Computed values

Mg₈HgCd₃S₁₂ [P1] / r2SCANh / magnetization M 0.00 μB per atom
CaAl₂O₄-II / HSEsol / magnetization M 0.00 μB per atom